Q: What does r²SCAN give for the (100) surface of InPS2Se2 in C2 (14.7 Å film)?
A: The calculated band gap E_g is 1.94 eV.

Task: estimate the GGA-PBEsol result for the (001) surface of NbNi4P2 in P42/mnm (8.8 Å film).
Answer: E_vac − E_F 4.78 eV

Task: estimate the GGA-PBEsol result for L12 ZrPt3 in Pm-3m, No. 221.
Answer: near-Fermi-level density of states (DOS, window half-width ≈ 0.4 eV) 0.289 states/eV per atom

Task: estimate the HSE result for N substituting for C (site 1 of 3) in Nb2V2C3 in R3m (1 in 12).
Answer: near-Fermi-level density of states (DOS, window half-width ≈ 0.4 eV) 0.353 states/eV per atom

Task: estimate the MACE-MPA-0 (machine-learned potential) result for Ca1 La2 O6 Zr1 in R-3, No. 148.
Answer: bulk modulus K 85 GPa

Task: estimate the HSE06+D3(BJ) result for laitakarite (Bi4Se3).
Answer: calculated energy gap between occupied and unoccupied states 0.038 eV

Q: What does PET-MAD-S 1.6 (machine-learned potential) give for Ge_Ta in Si2 Ta1 in P3112, No. 151 (1 of 9 replaced)?
A: The substitution energy is 4.65 eV.

Q: What does PET-OMat-S (machine-learned potential) give for the (100) surface of BaCaZnBi2 in Cmc21 (9.5 Å film)?
A: The surface energy σ is 0.51 J/m2.

Task: estimate the r²SCAN result for the (110) surface of MgPd5Ag4 in P4/mmm (8.9 Å film).
Answer: near-Fermi-level density of states (DOS, window half-width ≈ 0.2 eV) 0.300 states/eV per atom

Task: estimate the GGA-PBEsol result for Ga1 In1 Ir2 in P4/mmm, No. 123.
Answer: near-Fermi-level density of states (DOS, window half-width ≈ 0.2 eV) 0.319 states/eV per atom, average Fermi velocity 7.541 10⁵ m/s, G_VRH 79.42 GPa, Young's modulus E in the Hill approximation 212.5 GPa, elastic modulus C11 361.2 GPa and elastic modulus C12 118.5 GPa

Q: What does GGA-PBEsol give for Cr2 Mn1 Se4 in Fd-3m, No. 227?
A: The calculated energy gap between occupied and unoccupied states is 0.093 eV.

Q: What does GGA-PBEsol give for the (100) surface of Fe2 Ni1 in Pnma, No. 62 (t_film = 10.0 Å)?
A: The E_vac − E_F is 4.25 eV.

Task: estimate the rev-vdW-DF2 result for Te_Se^0 (site 4 of 9) in Hf1 Pt4 Se9 Te1 in P3m1, No. 156 (45-atom cell, μ_i = μ_i(pure element)) (remark: doubtful: it includes the strain energy of another functional's geometry).
Answer: E_f 0.14 eV

Task: estimate the SevenNet-0+D3(BJ) (machine-learned potential) result for Nb_Mg in wurtzite-derived Mg2PN3 (1 of 12 replaced).
Answer: substitution energy 3.72 eV

Q: What does AM05 give for Cs3 H4 K1 S2 Se2 in P1, No. 1?
A: The m_h* (harmonic average over directions) is 1.076 mₑ.

Q: What does HSE give for a neutral Ga vacancy (next to 2 P and 2 Sb) in InGa2P2Sb in Cm (36-atom cell) (remark: doubtful)?
A: The net spin magnetisation per cell is 0.493 Bohr magnetons and the largest local spin magnetic moment μ_spin is 0.112 Bohr magnetons.